Computed values

| formula | system | functional | mean outward relaxation of the nearest neighbours around the defect [angstrom] | largest displacement of a host atom [angstrom] |
|---|---|---|---|---|
| chalcopyrite lithium indium diselenide | neutral Se vacancy (VSe), 32-atom simulation cell | PBEsol | -0.018 | 0.615 |